Computed values

Within r2SCAN+rVV10, a neutral C atom on P's site in clean InP(111)A-2×2 (1.80 nm² cell) (remark: a carrier lies partly on the slab's underside; its electronic state is in doubt) is found to have a mean length of the C atom's bonds to the host (in the second atomic layer (a fourfold site)) of 2.22 Å.